Within hybrid DFT (HSE06), a (100) slab of SrCuNiF<sub>6</sub> (C2, #5) (10.8-Å-thick slab) is found to have a computed E<sub>gap</sub> of 4.24 eV.

Within rVV10, Ge<sub>3</sub>Bi<sub>10</sub>Se<sub>2</sub>Te<sub>21</sub> (P3, #143) (far configuration) (remark: doubtful: the reference from which the result counts may be unsound) is found to have an energy of the pair relative to the two isolated defects of -0.218 eV.

A neutral Ti-on-Ir antisite in TiIr2In (P4/mmm) (32-atom cell, from the pure elements) was studied in SOGGA11 (remark: doubtful: it includes the strain energy of another functional's geometry), where its formation enthalpy equals 1.01 eV.

BiPS (Pnma) was studied in hybrid DFT (HSE06) (remark: doubtful: it includes the strain energy of another functional's geometry), where its enthalpy of formation equals -0.03 eV/atom.

FePd<sub>2</sub>Au (P4/mmm, #123) was studied in DFT (PBEsol), where its polycrystalline P-wave velocity equals 4.490 km s⁻¹, its transverse sound velocity v<sub>t</sub> of the polycrystalline aggregate equals 2.127 km s⁻¹ and its Θ<sub>D</sub> (elastic) equals 292.1 K.

Within optB88-vdW, Ta<sub>Hf</sub> (12-fold site) in Hf<sub>6</sub>VAs<sub>2</sub> (P31m, #157) (1-in-18 replacement) is found to have a DOS near E<sub>F</sub> (about ±0.4 eV) of 0.750 states/eV per atom.

Within DFT (PBEsol), Nb<sub>3</sub>VO<sub>10</sub> (P1, #1) is found to have a volume of 11.5 Å³ per atom.

Within vdW-DF3-opt2, K<sub>Na</sub> in NaHf<sub>2</sub>N<sub>3</sub> (P-3m1, #164) (1-in-4 replacement) (remark: doubtful: it includes the strain energy of another functional's geometry) is found to have a substitution energy of 0.59 eV.